Simulation summary

With rev-vdW-DF2//r2SCAN+rVV10, we obtain for O-adsorbed Pd(111) (θ = 5.1 O/nm², initially adsorbate-free surface) (surface unit cell of 0.79 nm²) (remark: a rebuilt layer, which a real surface needn't reach; its electronic state is in doubt; r2SCAN+rVV10 missed its lab check on level shifts; r2SCAN+rVV10's magnetism here may be an artefact) a work function of 5.95 eV and a change in work function from the unmodified surface of 0.45 eV. Calculations on the etch step (*GeH)(*Si)2SiH + H2O2(g) → (*Si)2SiH(OH) + *GeH(OH) (H2O2 breaking the Si-Ge dimer bond) on H/Si0.5Ge0.5(100)-(2×1) at a coverage of one H on each dimer atom (silicon atom with starting bonds of 1.49 Å to hydrogen, 2.35 and 2.36 Å to silicon and 2.46 Å to germanium, losing the 2.46 Å bond, 1.22 nm² simulation cell) with r2SCAN+rVV10 (remark: one random arrangement of the alloy) yield a length of the new Si-O bond in the product of 1.63 Å and a length of the new Ge-O bond in the product of 1.83 Å. Calculations on the etch step (*N)2(*NH)SiF + HF(g) + NH3(g) → (*N)(*NH)SiF2 + *NH + NH3(g) (HF breaking the Si-N back bond (to *N), with NH3 as the proton's relay) on β-Si3N4(0001) with a mixed termination of 6.0 OH nm⁻² and 6.0 NH nm⁻² (1.50 nm² supercell) with HSE06-D3(BJ)//r2SCAN+rVV10 with a ωB97M-V cluster correction (remark: r2SCAN+rVV10 missed its lab check on barriers; a proton is already shared or passed in the adsorbed state; the surface is metastable, as it has a lower form) yield an activation barrier (from the adsorbed state) of 1.13 eV. With DFT-r2SCAN, we obtain for vacancy-mediated As diffusion on the P sublattice in zinc blende gallium monophosphide [F-43m, cubic] (path: the lowest for long-range travel, charge -1) (remark: a rival form or path lies close; it may have changed its form; not checked against measurements) a migration barrier at -2% biaxial strain in the (001) plane in the most favourable orientation of 2.678 eV.